Calculated properties

Calculations on the reaction O-H* + Hf(OtBu)4 → O-Hf(OtBu)3* + tBuOH (Hf(OtBu)4 = tetrakis(tert-butoxo)hafnium) at a full inhibitor layer of bis(dimethylamino)dimethylsilane (bound by SiMe2(NMe2)2 + H* → SiC4H12N* + C2H7N; 2.1 per nm²), less one molecule per cell, on a-SiO₂ slab with 4.1 surface OH per nm² (1.45 nm² periodic slab model) with optB88-vdW//r2SCAN+rVV10 (remark: not checked against measurements; one patch of a glass that a learned potential made; the reference layer relaxed to a lower form; the slab has a lower form) yield an ETS relative to the separated reactants of -0.93 eV, an adsorbed-product state energy with respect to the isolated reactants of -1.30 eV and an overall energy change of reaction from isolated reactants to isolated products of -0.95 eV.